First-principles data

Within PET-OMat-S (machine-learned potential), Ta2MoWN2 (#99) is found to have a cell volume per atom of 13 Å^3/atom.
Within HSE06, the (010) face of NbCrTe5 (#11) (9.6 Å slab) is found to have a largest atomic spin magnetic moment of 3.532 μ_B.
Mg8Au3Bi2 (Cmmm) was studied in PBEsol, where its lowest zone-center optical phonon frequency (negative if imaginary) equals 32.77 cm^-1.
Mn3FeCoPd2Ni (C2/m) was studied in PBEsol, where its net magnetic moment μ equals 2.2 μ_B/atom.
The (001) face of thorium(IV) chloride (#88) (12.8 Å slab) was studied in HSE06, where its computed energy band gap equals 5.5 eV.
A neutral Au antisite on the La site (AuLa) (17-fold site) in La3Au8In3 (#2) (cell size N_atoms = 28) was studied in r2SCAN, where its D(E) averaged from about 0.4 eV below to about 0.4 eV above E_F equals 0.449 states/eV per atom.
Within BEEF-vdW, CoNiCu4 (#156) (remark: doubtful: it includes the strain energy of another functional's geometry) is found to have a formation energy from the elements of 0.1 eV atom⁻¹.
A Pt dopant on a Nb site (PtNb) in 1T-niobium disulphide (1 out of 9) was studied in HSE06+D3(BJ), where its D(E) averaged from about 0.4 eV below to about 0.4 eV above E_F equals 0.328 states/eV per atom.
Within HSE06, Sc2LiGa2 (#127) is found to have a formation energy from the elements of -0.5 eV atom⁻¹.
Within r2SCAN, W2Ir3Co3 (#187) is found to have a D(E) averaged from about 0.4 eV below to about 0.4 eV above E_F of 0.542 states/eV per atom, a spin polarization near E_F of -5.83 % and a largest atomic spin magnetic moment of 1.308 μ_B.
Ba3RuCu2O9 (#164) was studied in PBEsol+DMFT, where its maximum dynamically screened moment of a d shell in the paramagnetic state equals 1.304 μ_B and its largest equal-time local magnetic moment of any d shell equals 2.027 μ_B.
The (100) face of Cs2IrFCl5 (#107) (7.1 Å slab) was studied in HSE03 (remark: doubtful: this k-mesh is coarse for a metal), where its ionization potential equals 6.8 eV.
Nb2Mo16C9 (#8) (distant pair) was studied in r2SCAN, where its D(E) averaged from about 0.4 eV below to about 0.4 eV above E_F equals 0.578 states/eV per atom and its pairwise interaction energy ΔE_int (positive = repulsive) equals -0.001 eV.
Within r²SCAN50, Cs2MnF5 (#123) (remark: not the ground state) is found to have a computed widest gap in the density of states around E_F of 8.371 eV, a computed HOMO-LUMO energy gap ΔE_HL of 8.371 eV and a largest atomic spin magnetic moment of 3.535 μ_B.
Within LDA, a neutral Hf vacancy (site 2 of 5) in Hf8C3N3 (P-1) (28-atom cell, from the pure elements) (remark: doubtful: it includes the strain energy of another functional's geometry) is found to have a ΔE_f of 4.0 eV.
Within r²SCAN+rVV10, ScPt3Ga3 (#148) is found to have a formation energy from the elements of -0.9 eV atom⁻¹.
Within OFR2, Y8SiTe3Se3 (R-3m) is found to have a D(E) averaged from about 0.4 eV below to about 0.4 eV above E_F of 0.464 states/eV per atom.
Within r2SCAN, a neutral vacancy on the Cl sublattice (VCl) (site 1 of 2) in KLaIn2Cl6 (#146) (30-atom supercell, referenced to the pure elements) is found to have a ΔE_f of 4.1 eV.
Within r2SCAN, Co2WSiGe (#63) is found to have an average nearest-neighbor distance around Ge (CN = 5) of 2.274 Å.
An Y dopant on a Zr site (YZr) in zirconium(IV) sulfide (#186) (1 out of 8) was studied in rVV10 (remark: doubtful), where its substitutional energy equals 0.3 eV.
A neutral Ca-on-Mg antisite in CaMgZn2Al2 (P-3m1) (36-atom cell, from the pure elements) was studied in PET-OMAD-S (machine-learned potential), where its ΔE_f equals -0.2 eV.
Zn3CdSTe3 (#160) was studied in PBEsol, where its formation energy from the elements equals -0.4 eV atom⁻¹.
Within HSE06, a Zr dopant on an Y site (ZrY) (6-fold site) in Y7RuI12 (#148) (1 out of 14) is found to have a total spin magnetic moment of the cell of 6.951 μ_B and a largest atomic spin magnetic moment of 1.632 μ_B.
A neutral Ni-on-Ge antisite (site 1 of 3) in Pd2Ni12Ge7 (P-6) (42-atom cell, from the pure elements) was studied in PET-OMat-S (machine-learned potential), where its ΔE_f equals 1.8 eV.